Calculated properties

[r2SCAN-L] Ga₃InN₂As₂ (Cmm2), neutral gallium-site vacancy (site 2 of 2), supercell of 32 atoms: electronic density of states near the Fermi level (within about 0.4 eV) = 0.188 states/eV per atom
[r²SCAN] GaZr₄C₂ (Cmcm), neutral zirconium-site vacancy (4-fold site), supercell of 42 atoms: electronic density of states near the Fermi level (within about 0.4 eV) = 0.484 states/eV per atom
[optB86b-vdW] ZrNi2Si2 (I4/mmm), Ge substituting for Ni, 1 in 10: electronic density of states near the Fermi level (within about 0.4 eV) = 0.451 states/eV per atom
[HSE06] Sn₂La₆NO (Fm-3m), aluminum substitutional on tin, sublattice concentration 1/8: electronic density of states near the Fermi level (within about 0.4 eV) = 0.564 states/eV per atom
[r2SCAN+D3(BJ)] CaCu2Zn9 (P6/mmm): electronic density of states near the Fermi level (within about 0.4 eV) = 0.235 states/eV per atom
[OFR2] IrRh (P4/mmm): electronic density of states near the Fermi level (within about 0.4 eV) = 1.183 states/eV per atom
[r2SCAN+rVV10] Ta₂Zr₃HfN₆ (Cm), oxygen substitutional on nitrogen (next to 2 Hf, 2 Ta and 2 Zr), sublattice concentration 1/18: electronic density of states near the Fermi level (within about 0.4 eV) = 0.338 states/eV per atom
[BEEF-vdW] La2CuAuIn6 (Amm2): electronic density of states near the Fermi level (within about 0.4 eV) = 0.435 states/eV per atom, enthalpy of mixing ΔH_mix from the I4mm end members LaCuIn₃ and LaAuIn₃ = 3.619 meV/atom
[HSE06] PtSbTe (P2₁3), bismuth substitutional on platinum, sublattice concentration 1/8: electronic density of states near the Fermi level (within about 0.4 eV) = 0.365 states/eV per atom
[r²SCAN] Ta2Re2W3 (Cm): electronic density of states near the Fermi level (within about 0.4 eV) = 0.468 states/eV per atom, enthalpy of mixing ΔH_mix from the C2/m end members Ta₂W₅ and Ta₂Re₅ = -56.21 meV/atom
[HSE06] W₈NbTa₃ (P3m1), zirconium substitutional on tantalum (next to 3 Nb and 5 W), sublattice concentration 1/12: electronic density of states near the Fermi level (within about 0.4 eV) = 0.444 states/eV per atom
[r²SCAN] Ir₃VY₂ (R-3m), neutral yttrium-on-iridium antisite, supercell of 24 atoms: electronic density of states near the Fermi level (within about 0.4 eV) = 0.583 states/eV per atom
[PBEsol] Cr₂YSrO₈ (I-4m2), neutral oxygen-site vacancy (site 2 of 2), supercell of 36 atoms: electronic density of states near the Fermi level (within about 0.4 eV) = 0.467 states/eV per atom, spin polarization ratio near the Fermi energy = 69.23 %, net spin magnetization integrated over the cell = 4.944 μB
[r²SCAN] MnNi7 (Fm-3m), Fe substituting for Mn, 1 in 4: electronic density of states near the Fermi level (within about 0.4 eV) = 0.912 states/eV per atom, spin polarization ratio near the Fermi energy = -66.80 %, net spin magnetization integrated over the cell = 33.52 μB, maximum local spin moment = 3.601 μB
[LDA] PdFeNb₂ (P4/mmm), nickel substitutional on iron, Ni doping level: 25%: electronic density of states near the Fermi level (within about 0.4 eV) = 0.987 states/eV per atom
[r²SCAN] ScY₂MgC (P4/mmm), cadmium substitutional on scandium, sublattice concentration 1/6: electronic density of states near the Fermi level (within about 0.4 eV) = 0.775 states/eV per atom